First-principles data

In₂O₃(111) (bixbyite, clean surface), surface In atom (bonded to 5 O, and to F of the adsorbate; 1.0 Å below the adsorbate-free surface's top heavy atom; one of 4 alike) beside reacted NF3 (split into NO (with O from the slab, on O) and 3 × F (on In)), 0.56 nm⁻² coverage
functional: PBEsol ΔSCF on r2SCAN+rVV10 geometries
remark: its lab check passed, but had no case like this; its calibration, in a metal, may not carry over; other products may be lower
core-level In 3d5/2 binding energy (from the vacuum level of the adsorbate-free surface, calibrated to one measured line): 449.62 eV